Computed values

Crystal	Space group	System	Method	Remark	ΔE_sub [eV]
HgZn7S7Te	Pm	Ag incorporated on the Zn sublattice (site 7 of 7), 1 in 14	LDA	doubtful: it includes the strain energy of another functional's geometry	1.52
zinc blende boron phosphide	-	Mn incorporated on the B sublattice, 1 in 27	PBEsol	-	2.81